First-principles data

PBEsol gives BaSr2Ti3O9 in P4/mmm (+1.5% uniaxial strain along [110]) a mean strain normal to the load axis of -0.341 %.
PBE gives SnP3 in R-3m (+1.5% uniaxial strain parallel to [0001]) a mean strain normal to the load axis of -0.305 %.
PBEsol predicts that NbP in I41md (-2% uniaxial strain along [110]) has a mean strain normal to the load axis of 0.515 %.
PBE predicts that RbLuSe2 in R-3m (+1.5% uniaxial strain parallel to [0001]) has a mean strain normal to the load axis of -0.312 %.